Computed values

| Formula | Symmetry | System | Method | Remark | Result | experimental value |
|---|---|---|---|---|---|---|
| orthorhombic Cd3Zn2SeTe4 | #44 | - | r2SCAN+SOC | - | hole effective mass (harmonic mean over directions) 0.179 mₑ | - |
| CaH4SeO6 | C2/c | neutral H vacancy (site 1 of 2), 24-atom cell, from the pure elements | GAM | - | defect formation energy 3.20 eV | - |
| MgZr2Au3 | P4/mmm | (110) surface, 8.7 Å film | HSE06 | - | calculated E_gap 0.00 eV | - |
| KMoPO5Cl | P4/nmm | (100) surface, 6.4 Å film | HSE06 | - | electron affinity 3.17 eV | - |
| NaRaIrH6 | F-43m | neutral Ra vacancy, 36-atom cell, from the pure elements | PBEsol | - | defect formation energy 7.96 eV | - |
| Au4In7Bi | P-43m | - | SOGGA | - | electronic density of states near the Fermi level (within about 0.4 eV) 0.338 states/eV per atom | - |
| TiAgAl2 | I-4m2 | neutral Ag-on-Al antisite (site 1 of 2), 36-atom cell, from the pure elements | PBEsol | - | defect formation energy 0.95 eV | - |
| monoclinic Fe2Pd8Al | #12 | (100)-oriented surface, film thickness 6.6 Å | GAM | - | work function Φ 4.21 eV | - |
| 6H-zinc(II) sulfide | - | Sb atom occupying a S lattice site (site 1 of 3), substitution level 1/24 | r2SCAN+D3(BJ)-ATM | doubtful: the moment doesn't fit the electron count, so bands are partly filled on this k-mesh | calculated largest spacing between adjacent energy levels near the Fermi level 1.309 eV; calculated highest occupied to lowest unoccupied eigenvalue gap 0.000 eV | undoped ZnS (6H, P63mc): band gap 3.84 eV |
| A15 Mo3Ge | #223 | In atom occupying a Mo lattice site, substitution level 1/24 | PET-MAD-S 1.6 (machine-learned potential) | - | energy of substitution 2.72 eV | - |
| monoclinic LaTi2Zn9 | #12 | neutral Ti vacancy defect, supercell of 36 atoms | HSE06 | - | electronic density of states near the Fermi level (within about 0.4 eV) 0.323 states/eV per atom; spin polarization near the Fermi level -8.23 %; total spin magnetic moment of the cell 7.304 μB; highest spin magnetic moment among all atomic sites 1.191 μB | - |
| tetragonal InGaAsSb | #99 | (110)-oriented surface, film thickness 13.4 Å | LDA | - | work function Φ 4.48 eV | - |
| PdNiF6 | R-3 | - | PBEsol | - | highest spin magnetic moment among all atomic sites 1.545 μB | - |
| orthorhombic Ru4Ni | #71 | (010)-oriented surface, film thickness 7.4 Å | r2SCAN+rVV10 | - | surface energy per unit area 3.49 J/m^2 | - |
| tetragonal BaPd2Sb2 | #129 | (100)-oriented surface, film thickness 9.4 Å | PET-OMat-S (machine-learned potential) | - | surface energy per unit area 0.54 J/m^2 | - |
| monoclinic GeSi5C5Sn | #6 | Bi atom occupying a Sn lattice site, substitution level 1/4 | HSE06 | - | electronic density of states near the Fermi level (within about 0.4 eV) 0.081 states/eV per atom | - |
| rhombohedral Mg2ZrNi9 | #166 | Hf atom occupying a Zr lattice site, substitution level 1/4 | vdW-DF2 | doubtful | spin polarization near the Fermi level -4.13 %; total spin magnetic moment of the cell 2.24 μB; highest spin magnetic moment among all atomic sites 0.070 μB | - |
| trigonal HgZn2S2Se | #156 | neutral Zn on the Hg site (next to 1 S and 3 Se), supercell of 36 atoms | PBE0 | - | calculated largest spacing between adjacent energy levels near the Fermi level 1.788 eV; calculated highest occupied to lowest unoccupied eigenvalue gap 1.788 eV | - |
| monoclinic Na2AcYSe4 | #10 | neutral Ac vacancy defect, supercell of 32 atoms | LDA | doubtful: the moment doesn't fit the electron count, so bands are partly filled on this k-mesh | calculated largest spacing between adjacent energy levels near the Fermi level 1.853 eV; calculated highest occupied to lowest unoccupied eigenvalue gap 0.000 eV | - |
| Th2S2SeH2 | - | Te atom occupying a Se lattice site in a sheet, substitution level 1/4 | HSE06 | - | valence band maximum below the vacuum level 7.76 eV | - |
| Ge5Si3C2 | Imm2 | (100) surface, 5.4 Å film | HSE06 | doubtful: it includes the strain energy of another functional's geometry | surface energy per unit area 1.21 J/m^2 | - |
| cubic RhNi3 | #221 | (111)-oriented surface, film thickness 4.1 Å | vdW-DF-cx | - | electronic density of states near the Fermi level (within about 0.2 eV) 1.627 states/eV per atom; spin polarization near the Fermi level -60.79 %; highest spin magnetic moment among all atomic sites 0.887 μB | - |
| hexagonal BaAu2Sn | #194 | - | BEEF-vdW | - | electronic density of states near the Fermi level (within about 0.4 eV) 0.496 states/eV per atom | - |
| cubic SrYIr4 | #216 | Lu atom occupying an Y lattice site, substitution level 1/4 | mBEEF | - | electronic density of states near the Fermi level (within about 0.4 eV) 0.782 states/eV per atom | - |
| orthorhombic Cu2ZnAl2 | #59 | - | PBEsol | - | electronic density of states near the Fermi level (within about 0.4 eV) 0.262 states/eV per atom | - |
| orthorhombic WSTe | #44 | nanosheet, 2-layer slab | r2SCAN+D3(BJ) | - | electron affinity 3.77 eV | - |
| Ta3Sn | Pm-3n | Cd substituting for Ta, 1 in 24 | r2SCAN | - | a 5.301 Å; average distance from the dopant site to its 14 nearest neighbors 3.132 Å; change in average atomic volume 0.477 % | - |
| tetragonal SrMgPdGe2 | #119 | (100)-oriented surface, film thickness 8.6 Å | SCAN+rVV10 | doubtful: it includes the strain energy of another functional's geometry | surface energy per unit area 1.14 J/m^2 | - |
| trigonal ScCuSe2 | #156 | (11-20)-oriented surface, film thickness 15.5 Å | HISS | doubtful: it includes the strain energy of another functional's geometry | surface energy per unit area 0.59 J/m^2 | - |
| InSn2 | - | film with its surfaces parallel to the (001) planes, ~7 Å thick, outermost Sn replaced by Sb | PBEsol+SOC | - | calculated E_gap 0.00 eV | - |
| Mg9In2Sn | P4/mmm | neutral Mg vacancy (site 2 of 4), 24-atom cell, from the pure elements | PBEsol | - | defect formation energy 0.87 eV | - |
| Sr2Mg2SiGe | P4mm | neutral Si vacancy, 24-atom cell | PBEsol | - | electronic density of states near the Fermi level (within about 0.4 eV) 0.381 states/eV per atom | - |